Calculated properties

crystal & symmetry & case & theory & result \\
\hline
SrSnTeO$_{6}$(11$\bar{2}$0) slab & #149 & 10.7 Å thick film & r2SCAN meta-GGA & electron affinity 4.79 eV \\
La$_{2}$Cu$_{2}$Ga(100) slab & #71 & 6.4 Å thick film & GGA-PBEsol & density of states N(E) averaged over approximately E$_{F}$ ± 0.2 eV 0.867 states/eV per atom \\
CrP & - & (100) film, about 9 Å thick, with V for the outermost Cr & GGA-PBEsol & density of states N(E) averaged over approximately E$_{F}$ ± 0.2 eV 0.766 states/eV per atom; spin polarization near the Fermi level 1.72 %; highest spin magnetic moment among all atomic sites 1.249 μB \\
Cs$_{2}$RbFeF$_{6}$(110) slab & #225 & 13.0 Å thick film & HISS & calculated energy gap 6.20 eV \\
Pb$_{4}$S$_{3}$Se(010) slab & #11 & 6.3 Å thick film & r2SCAN meta-GGA & electron affinity 3.81 eV \\
TlPbBr3 & Cmcm & (110) surface, 12.4 Å film & r2SCAN meta-GGA & calculated energy gap 3.13 eV \\
In$_{5}$AlAs$_{6}$ & #6 & Si$_\text{In}$ defect (site 5 of 5), 1-in-10 replacement & PET-MAD-S 1.6 (machine-learned potential) & substitution energy E$_{sub}$ 0.86 eV \\
YNaP2S6 & P-1 & neutral phosphorus-site vacancy (site 1 of 2), vs. pure elements, 40 atoms/cell & HSE06 hybrid DFT & formation energy 3.38 eV \\